Computed values

* ZrPd2Mg (Fm-3m): GGA-PBEsol volume per atom 17.0 Å^3/atom